Computed values

Compound & Symmetry & Functional & Remark & Energy of mixing from ScTaGa and HfTaGa in the P4/nmm structure [meV/atom] \\
\hline
tetragonal Hf-Sc-Ta-Ga compound HfSc3Ta4Ga4 & I4mm & GGA-PBEsol & doubtful & 12.53 \\